ordered Sn0.4Si0.2Ge0.4 [C2/m], (100) facet, 9.4-Å-thick slab
functional: vdW-DF-cx
calculated band gap: 0.00 eV

Cd2ZnS2Se [R3], Te_Se (next to 4 Cd), site fraction 1/4
functional: r2SCAN
calculated widest gap near the Fermi level: 1.158 eV
calculated gap between filled and empty levels: 1.158 eV

NiSnSb [R-3m], In substituting for Sn, 12.5% In
functional: HSE06
density of states within about 0.4 eV of the Fermi level: 0.380 states/eV per atom

ordered MoS1.75Te0.25 [P3m1], Fe_Mo (site 4 of 4), site fraction 1/12
functional: r2SCAN+D3(BJ)
net spin moment of the cell: 2.024 μB
largest spin moment on one atom: 2.546 μB

PtSbTe [P2_13], (001) facet, 9.8-Å-thick slab
functional: HSE06
density of states within about 0.2 eV of the Fermi level: 0.308 states/eV per atom

Ti4W4Co4Ni3Pt [Immm]
functional: MACE-MPA-0 (machine-learned potential)
shear modulus (Hill average): 75.73 GPa
Young's modulus (Hill average): 203.5 GPa
highest zone-centre vibration of the computed cell: 255.2 cm⁻¹
energy of mixing from TiWCoPt and TiWCoNi in the Pmmm structure: 4.196 meV/atom
Poisson's ratio (Hill average): 0.343
longitudinal speed of sound in a polycrystal: 5.196 km/s

HfSnGe2O8 [C2/m]
functional: DD-RSH-CAM
calculated widest gap near the Fermi level: 5.227 eV
calculated gap between filled and empty levels: 5.227 eV

Ta4V2C3 [P3m1], Hf_Ta (site 3 of 4), site fraction 1/16
functional: r2SCAN-L
density of states within about 0.4 eV of the Fermi level: 0.426 states/eV per atom

V4MnAl [P4/mmm]
functional: PBEsol
elastic constant C33: 234.7 GPa
elastic constant C44: 71.09 GPa
Poisson's ratio (Hill average): 0.348
longitudinal speed of sound in a polycrystal: 6.729 km/s
transverse speed of sound in a polycrystal: 3.250 km/s
elastic Debye temperature: 464.9 K

ZnVF5 [C2/c], neutral Zn vacancy, 28-atom cell
functional: optB88-vdW
net spin moment of the cell: 6 μB
largest spin moment on one atom: 1.387 μB

Sc4Zr3TiCo8 [Pm-3m]
functional: PBEsol+DMFT
largest lasting moment of a d shell in the paramagnet: 0.329 μB
largest instantaneous moment of a d shell: 1.617 μB
mass enhancement of the quasiparticles: 1.519

TiCu2Ga [Fm-3m], (110) surface, 8.4 Å film
functional: HSE03
calculated band gap: 0.00 eV

KInSe [Cmcm]
functional: PBEsol
bulk modulus: 26 GPa

Ti3Co5Al2 [P4/mmm]
functional: SevenNet-0 (machine-learned potential)
formation energy: -0.56 eV/atom

InS [Pnnm], Ir substituting for S, 1 in 16
functional: mBEEF
remark: doubtful: it includes the strain energy of another functional's geometry
substitution energy: 4.04 eV

BiSb3O2S4 [Cm]
functional: HSE06
calculated band gap: 1.39 eV

Ba2SrMg [P4mm], V_Ba⁰ (12-fold site), 32-site supercell
functional: r2SCAN
mean outward shift of the defect site's first shell of neighbours: -0.114 Å
largest shift of a host atom: 0.445 Å

ordered HfS1.5Te0.5 [Pm], two-dimensional (2D) nanosheet, 2 monolayers
functional: r2SCAN+rVV10
remark: doubtful
electron affinity: 4.99 eV

PtNiCu3 [Imm2], (010) surface, 7.0 Å film
functional: r2SCAN
mean distance to the nearest neighbour: 2.454 Å
distance between the film's outermost nuclei: 5.355 Å
shortest distance between two atoms: 2.392 Å

RhAl3 [P4_2/mnm], Ir_Rh, site fraction 1/8
functional: AM05
density of states within about 0.4 eV of the Fermi level: 0.223 states/eV per atom

TiNb [P4/mmm], (110) facet, 12.1-Å-thick slab
functional: r2SCAN
work function: 4.66 eV

Ni4CuSe8 [F-43m]
functional: SevenNet-0 (machine-learned potential)
longitudinal speed of sound in a polycrystal: 3.437 km/s
transverse speed of sound in a polycrystal: 1.413 km/s
elastic Debye temperature: 176.7 K

Fe6Co, slab cut parallel to the (11-20) plane, ~10 Å thick ({321} of the parent cubic lattice), outermost Fe replaced by Ru
functional: r2SCAN
magnetic moment: 2.40 μB/atom

stannite-type Cu2CdGeTe4, Au_Cu, 25% Au-doped
functional: r2SCAN
calculated gap between filled and empty levels: 0.000 eV

GaAl2BN4 [I-4], (100) facet, 10.6-Å-thick slab
functional: PBEsol+D3
remark: doubtful: it includes the strain energy of another functional's geometry
surface energy: 5.17 J/m2

ytterbium(II) bromide [Pbcn], (001) facet, 10.8-Å-thick slab
functional: PBEsol
calculated band gap: 0.59 eV

ordered Hg0.75Zn0.25S [P-43m], S_i⁰, 32-site supercell
functional: HISS
calculated widest gap near the Fermi level: 1.292 eV
calculated gap between filled and empty levels: 1.292 eV

Pt2CoPdNi4Si4 [I4mm]
functional: PET-OMat-S (machine-learned potential)
volume: 12.5 Å³/atom

TaCo3Al2 [P4/mmm]
functional: WC
density of states within about 0.4 eV of the Fermi level: 0.576 states/eV per atom

SnZnSSe [R3m]
functional: LDA
remark: without LO-TO splitting
highest zone-center phonon: 342 cm-1

Ba3SrTaNbO9 [P3m1]
functional: r2SCAN
density: 6.492 g/cm³
mean distance to the nearest neighbour: 2.175 Å
lattice constant a: 5.964 Å
mean distance from Ta to its 6 nearest neighbours: 2.015 Å
mean distance from Nb to its 6 nearest neighbours: 2.021 Å

Mg7NiO8 [P4/mmm], neutral Mg vacancy (site 1 of 4), 32-atom cell
functional: r2SCAN+rVV10
net spin moment of the cell: 2 μB
largest spin moment on one atom: 1.195 μB